Calculated properties

Compound, Symmetry, Case, observed, Functional, Remark, Result
BeCaO4, P21/c, -, -, PBEsol, -, hole conductivity effective mass (directional harmonic mean) 2.394 m0; modulus of rigidity (Hill average) 57.97 GPa; isotropic Young's modulus in the Voigt–Reuss–Hill (VRH) scheme 152.2 GPa; maximum zone-centre phonon frequency ω_max of the modelled cell 852.1 cm^-1; ν (Hill average) 0.312; polycrystalline P-wave velocity 7.938 km s⁻¹
AlAs6Ga5, P3m1, "+2.4% biaxial strain in the (0001) plane, other dimensions held", -, PW91, doubtful: the gap is so narrow that the bands may be inverted, hole conductivity effective mass (directional harmonic mean) 0.052 m0
ordered Sn0.25Si0.75S2, C2, -, -, revPBE+D3(BJ), doubtful: it relaxed to a cell whose proportions differ from the given one's by over 8%, hole conductivity effective mass (directional harmonic mean) 0.679 m0
Ba2GeTe3, P-3m1, -, -, PBE, -, hole conductivity effective mass (directional harmonic mean) 1.891 m0
GeO8SiZr2, Pmmm, "-1.5% biaxial strain in the (010) plane, other dimensions held", -, PBEsol, -, hole conductivity effective mass (directional harmonic mean) 2.305 m0; E_strain 9.827 meV atom⁻¹; mean in-plane stress σ_∥ (positive = tensile) -9.836 GPa
AlIn2N8Sc5, P2, -1.5% biaxial strain in the (001) plane, -, mBJ, -, hole conductivity effective mass (directional harmonic mean) 0.884 m0
zinc blende indium monophosphide, F-43m, -1% biaxial strain in the (001) plane, unstrained InP (F-43m): hole mass 0.64 m_e (density-of-states), PBE, -, hole conductivity effective mass (directional harmonic mean) 0.094 m0; E_strain 1.423 meV atom⁻¹; mean in-plane stress σ_∥ (positive = tensile) -0.868 GPa
CGe2O6, C222, -, -, PBEsol, doubtful, hole conductivity effective mass (directional harmonic mean) 3.385 m0
C2SiZr, P63mc, -, -, optB88-vdW, -, hole conductivity effective mass (directional harmonic mean) 0.707 m0
PtS8SnZr2, C2/c, -, -, revPBE, doubtful, hole conductivity effective mass (directional harmonic mean) 0.736 m0
Al2AsSb, Pmn21, -1.5% uniaxial strain along [010], -, PBE, -, hole conductivity effective mass (directional harmonic mean) 0.325 m0
BaHfO6PbZr, Pmmm, on the lattice of BaPbZrTiO6, -, PBE, -, hole conductivity effective mass (directional harmonic mean) 0.508 m0
Al4As6GaIn, C222, +1.2% biaxial strain in the (001) plane, -, LDA, -, hole conductivity effective mass (directional harmonic mean) 0.155 m0
Ba2O9SrTi3, Pmm2, +4.5% shear strain between [100] and [001], -, PBE, "doubtful: the cells may differ in a second way, such as a distortion that only some of them made, so their differences needn't come from the stated change", hole conductivity effective mass (directional harmonic mean) 1.296 m0; E_strain 5.998 meV atom⁻¹; shear stress τ 3.780 GPa
ordered CdSe0.5Te0.5, P3m1, +2.4% biaxial strain in the (0001) plane, -, PBE, doubtful: the gap is so narrow that the bands may be inverted, hole conductivity effective mass (directional harmonic mean) 0.123 m0
lithium orthotellurate, R-3, +1.2% biaxial strain in the (0001) plane, -, PBE, doubtful, hole conductivity effective mass (directional harmonic mean) 5.657 m0
ordered Sn0.75Si0.25S2, R-3m, -, -, LDA, -, hole conductivity effective mass (directional harmonic mean) 0.676 m0
Al2GaO6Y, Pm, -, -, PBEsol, doubtful, hole conductivity effective mass (directional harmonic mean) 2.092 m0
GeHf2O8Ti, P2, -, -, PBEsol, doubtful, hole conductivity effective mass (directional harmonic mean) 2.336 m0
GeNa6O8W, P2, on the lattice of Na6SnWO8, -, PBEsol, doubtful, hole conductivity effective mass (directional harmonic mean) 2.403 m0
ordered Ge0.6Si0.4, R3m, -, -, GFN1-xTB (tight binding), doubtful: the gap is so narrow that the bands may be inverted, hole conductivity effective mass (directional harmonic mean) 0.131 m0
sodium chromium oxide, C2/m, +3% biaxial strain in the (001) plane, -, PBEsol, -, hole conductivity effective mass (directional harmonic mean) 2.417 m0; maximum local spin moment 2.731 Bohr magnetons; E_strain 15.65 meV atom⁻¹; mean in-plane stress σ_∥ (positive = tensile) 8.380 GPa
HfO6Pb2Zr, P4/mmm, -, -, LAK, doubtful, hole conductivity effective mass (directional harmonic mean) 1.702 m0
Al2As2GaP, P3m1, -0.75% uniaxial strain along [0001], -, r2SCAN, -, hole conductivity effective mass (directional harmonic mean) 0.231 m0; E_strain 0.571 meV atom⁻¹; tension-positive uniaxial stress -1.094 GPa